wolframite-type NiMoO4, Co_Ni center, 1-in-4 replacement
functional: r²SCAN
remark: not the ground state
net spin magnetic moment per cell: 9 μB
largest atomic spin magnetic moment: 2.583 μB

orthorhombic ordered Cd0.8Hg0.2S0.8Se0.2(1 0 0) surface [Imm2, #44], 8.3 Å thick layer
functional: TM
remark: doubtful: it includes the strain energy of another functional's geometry
surface energy: 0.39 J/m²

rhombohedral IrPt3Ni3(10-11) surface [R-3, #148], 11.0 Å thick layer
functional: r²SCAN
electron work function: 5.19 eV

orthorhombic ordered In0.8Al0.2P0.2Sb0.8(1 0 0) surface [Imm2, #44], 8.9 Å thick layer
functional: r²SCAN
ionization energy: 4.96 eV